Calculated properties

bare Mo(110), Mo(CO)6 adsorbed on a full inhibitor layer of butanethiol (bound by BuSH → C4H9S* + ½ H2; 5.9 per nm²), less one molecule per cell,, 1.54 nm² cell
functional: transition-state theory on optB88-vdW//r²SCAN+rVV10
remark: not checked against measurements; with estimated vibrations
Arrhenius E_des for intact molecular desorption at 250 °C: 0.37 eV
base-10 logarithm of the rate constant for desorption of the intact molecule in s⁻¹ at 150 °C: 11.9
base-10 logarithm of the rate constant for desorption of the intact molecule in s⁻¹ at 250 °C: 12.8

second transition state for Ti–O bond cleavage in Ti(OH)₂F-OTi(OH)₃ (TiO₂ cluster model) by H₃PO₄ in aqueous solution, 3 further explicit waters, etchant at 1 mol/L, a path on which the metal first binds the new group; at this point: H transfer
functional: B3LYP-D4/C-PCM
Ti–O_LG distance (LG: leaving group): 1.988 Å
magnitude of the unstable-mode frequency: 576 1/cm

loss of F⁻ from CF₂Cl on gas-phase electron attachment to leave neutral CFCl
functional: CCSD(T)//ωB97X-D3(BJ)
remark: not checked against measurements
reaction threshold energy from thermochemistry at 0 K: 0.54 eV

gas-phase reaction GaMe3(OH2) → GaMe3 + H2O
functional: a collision-limit estimate on ωB97M(2)//PBE0-D3(BJ)
remark: not checked against measurements
upper-bound log10 k(p→∞) at 200 °C, with k in s⁻¹: 12.2
upper-bound log10 k(p→∞) at 300 °C, with k in s⁻¹: 12.9

pristine (100) surface of TiN, reaction Ru(EtCp)2 → C14H17Ru* + H* (by C-H scission, on the surface's metal atoms; Ru(EtCp)2 = bis(ethylcyclopentadienyl)ruthenium) at a full inhibitor layer of hexamethyldisilazane (bound by SiMe3(NHSiMe3) → Si2C6H18N* + ½ H2; 1.7 per nm²), less one molecule per cell,, 1.78 nm² surface unit cell
functional: rev-vdW-DF2//r²SCAN+rVV10
remark: not checked against measurements; from a constrained structure, not a true saddle
transition-state energy relative to the separated reactants: -0.03 eV
activation energy E_a referenced to the adsorbed state: 1.13 eV
inhibitor-induced shift in transition-state energy (inhibited minus uninhibited surface, each at its best site): -0.52 eV

HCHO adsorbed on Ir(211)
functional: optB88-vdW//rev-vdW-DF2
remark: the same calculation in rev-vdW-DF2 missed its lab check on binding energies
harmonic Gibbs free energy of adsorption at 10 Pa and 200 °C: -0.48 eV
harmonic Gibbs free energy of adsorption at 10 Pa and 300 °C: -0.22 eV
harmonic Gibbs free energy of adsorption at 10 Pa and 400 °C: 0.03 eV

zinc-blende SiGe, cobalt on the silicon site, ordered alloy, total magnetic moment 2 μB for q = -1 and 3 μB for q = -2
functional: HSE
remark: such values missed their lab check
E_rel (q = -1, from the q = -2 geometry): 0.08 eV
S_HR in charge state -1, from the geometry of charge state -2: 5.1
1D effective phonon energy ħΩ, charge -1, -1/-2 CCD: 15 meV
E_rel (q = -2, from the q = -1 geometry): 0.09 eV
S_HR in charge state -2, from the geometry of charge state -1: 5.7
1D effective phonon energy ħΩ, charge -2, -1/-2 CCD: 16 meV

Sn-substituted ZrO₂ with the tetragonal P42/nmc structure and an Sn cation fraction of 6.25%, σ = 0, single SQS configuration, Zr₃₀Sn₂O₆₄
functional: r²SCAN+rVV10
remark: not checked against measurements
mean electronic dielectric constant: 5.06

Cu₂O(100) surface bearing 5.6 bridging OH groups per nm², representing the native oxide of copper, reaction BuPO3H2 → O2P(OH)Bu* + H* (by O-H scission; BuPO3H2 = butylphosphonic acid), 1.43 nm² surface unit cell
functional: r²SCAN+rVV10
remark: not checked against measurements
reaction energy before product desorption, relative to the separated reactants: -1.72 eV

zinc-blende aluminium phosphide (F-43m, No. 216), copper interstitial defect, 1E20 defects/cc, defect charge +1, free-carrier scattering off
functional: PBEsol (partly with r²SCAN force constants) + T-matrix and Boltzmann transport
remark: the same calculation in r2SCAN missed its lab check on dopants that give free carriers; the defect's scattering is probably a little low
κ_ph at 300 K for a 20 nm phonon-boundary scattering length: 9.14 W m⁻¹ K⁻¹
κ_ph at 300 K for a 100 nm phonon-boundary scattering length: 16.8 W m⁻¹ K⁻¹
κ_ph at 300 K for a 1000 nm phonon-boundary scattering length: 26.2 W m⁻¹ K⁻¹

gas-phase reaction Ge(nPr)4 → GeH(nPr)3 + propene
functional: transition-state theory on PBE0-D3(BJ)
remark: not checked against measurements
log10 k∞ (s⁻¹) at 200 °C: -25.2
log10 k∞ (s⁻¹) at 300 °C: -18.3
log10 k∞ (s⁻¹) at 400 °C: -13.5

Pt + Hg system (two neutral atoms in free space), lowest electronic state found, unrestricted calculation
functional: scalar-relativistic Hartree-Fock
remark: unlike r2SCAN's
2M_S at R = 0.45 Å: 2
2M_S at R = 2.2 Å: 2
2M_S at R = 2.4 Å: 2

Nb3Sb (Pm-3n), r2SCAN structure
functional: GGA-PBEsol
v_F (Fermi-surface average): 3.52 ×10⁵ m/s

low-density amorphous structure of InGaZnO₄ at 5.53 grams per cubic centimetre, O atom (neighbours Zn at 1.96 Å (which has 4 O), In at 2.10 Å (4 O), In at 2.28 Å (5 O), In at 2.33 Å (5 O); 2.72 Å from the defect) at an O vacancy (charge +1; the missing O was bonded to 4 In; nearest metals In at 2.2 Å, In at 2.3 Å, In at 2.5 Å, In at 2.5 Å and Ga at 3.5 Å)
functional: LAK on r²SCAN geometries
remark: a learned potential made the glass; this form is never the stable one in HSE06
s-channel spin population in the atom's projector augmented-wave sphere: 0.006 electrons
p component of the local spin magnetization in the PAW sphere: 0.054 electrons

hydroxylated monoclinic ZrO2(-111), with 4.5 bridging OH per nm², reaction Ru(tmm)(CO)3 → Ru(tmm)(CO)2* + CO (Ru(tmm)(CO)3 = tricarbonyl(trimethylenemethane)ruthenium) at a full inhibitor layer of acetic acid (bound by AcOH + OH* → C2H3O2* + H2O; 4.5 per nm²), less one molecule per cell,, 1.33 nm² cell
functional: ωB97M-V//r²SCAN+rVV10
remark: not checked against measurements
reaction energy before product desorption, relative to the separated reactants: 0.55 eV
reaction energy between isolated reactants and isolated products: 0.90 eV

reaction SiHN(CH₃)₂* → SiN(CH₃)₂* + H* on Ru/Si-terminated CsCl-type RuSi(110)
functional: harmonic transition-state theory on rev-vdW-DF2
remark: this method missed its lab check on barriers
log10 of the forward rate coefficient in s⁻¹ at 200 °C: 11.3
log10 of the forward rate coefficient in s⁻¹ at 300 °C: 12.0
log10 of the forward rate coefficient in s⁻¹ at 400 °C: 12.4
log10 of the reverse reaction rate per site in s⁻¹ at unit coverages and 300 °C: 10.4

AlH2(N(CH3)3) adsorbed on W(110)
functional: rev-vdW-DF2
remark: some starts fell apart, so it may be short-lived
net QTAIM charge on the adsorbate: 0.47 e
ΔΦ_ads at an area of 1.14 nm² per adsorbate: -1.93 eV
ω_max of the adsorbate (harmonic): 3046 1/cm

L12 PtCu₃, (111) surface orientation, [10-1] transport direction, no grain boundaries, purely diffuse surface scattering
functional: r²SCAN + a Boltzmann size-effect model
remark: not checked against measurements; its bulk resistivity comes from a calculation that missed its lab check
thin-film resistivity at 295 K and 5 nm thickness: 12.3 μΩ cm
thin-film resistivity at 295 K and 10 nm thickness: 7.98 μΩ cm
thin-film resistivity at 295 K and 20 nm thickness: 5.62 μΩ cm

monoclinic HfO2(010) between TiN(001) electrodes with 7.5 more O per nm², Hf atom (bonded to 5 O at 1.99 to 2.13 Å; 2.1 Å from the defect's centre; 3.1 Å into the monoclinic HfO2(010) from the electrode's outer plane) at an O vacancy (1.6 Å into the monoclinic HfO2(010) from the electrode's outer plane) in a stack
functional: r²SCAN ΔSCF
remark: atoms' shifts narrowly missed their lab check; one small model of the interface; a lower structure may be missing; a final state screened by an electron from the metal, up to 1 eV under the poorly screened one; the oxide's binding energies are probably too high
Hf 4f binding energy relative to gas-phase HfF₄ (solid referenced to the Fermi level, gas to the vacuum level): -8.65 eV

amorphous In-Zn oxide (In:Zn = 2:1), O atom (bonded to 3 In and 1 Zn; 3.72 Å from the defect) at interstitial H (charge -1; as a hydroxyl; nearest metals In at 2.5 Å, In at 2.8 Å, In at 2.8 Å, In at 3.1 Å and In at 3.4 Å)
functional: LAK on r²SCAN geometries
remark: such values missed their lab check; a learned potential made the glass; metals trap two of the electrons, and in HSE06 such forms are almost never as stable as charge +1; includes a lasting rearrangement of the glass; the sign means little, as η is near 1
electric quadrupole coupling constant C_Q of the O-17 nucleus: -2.31 MHz

electron-attachment-induced fragmentation of vapor-phase CH₂ClBr into CH₂Cl⁻ and neutral Br
functional: CCSD(T)//ωB97X-D3(BJ)
remark: not checked against measurements
reaction threshold energy from thermochemistry at 0 K: 2.03 eV

rhombohedral YOF (R-3m), interstitial B, with the pure elements as reservoirs
functional: HSE
remark: a lower state may be missing; not checked against measurements
formation energy with the Fermi level at midgap: 1.53 eV
most stable charge state with the Fermi level at midgap: 3 e
formation energy (charge +3, Fermi level at VBM): -8.41 eV
formation energy (charge +1, Fermi level at VBM): 0.49 eV
formation energy (charge 0, Fermi level at VBM): 5.19 eV
formation energy (charge -1, Fermi level at VBM): 10.30 eV

hexagonal Hf₄Al₃ (P6/mmm, No. 191), r2SCAN-optimized geometry
functional: r²SCAN + SOC + Boltzmann transport with a constant relaxation time
remark: the same calculation in r2SCAN missed its lab check on Hall coefficients for a constant mean free path; the mean Hall coefficient's sign depends on the scattering that is assumed; so anisotropic that a polycrystal's value can lie far from the mean
ordinary Hall coefficient R_0 at 295 K in a weak field parallel to a (negative for electron-like carriers): 4.12 ×10⁻¹⁰ m³/C
low-field ordinary Hall coeff. (295 K, B ∥ c, n-type negative): -7.89 ×10⁻¹⁰ m³/C
orientationally averaged weak-field ordinary Hall coefficient at 295 K: 0.118 ×10⁻¹⁰ m³/C

Pca2_1 HfO₂ (101) slab in vacuum (8 cation layers), c as the polar axis, unpassivated
functional: r²SCAN+rVV10
remark: not checked against measurements; it may have no barrier to the lower form; only metastable
average bond length of 2-fold coordinated O at the positive polar surface: 2.00 Å
average Bader charge of O_2c on the P+ surface: -1.26 e
average bond length of 3-fold coordinated O at the positive polar surface: 2.13 Å
average Bader charge of O_3c on the P+ surface: -1.32 e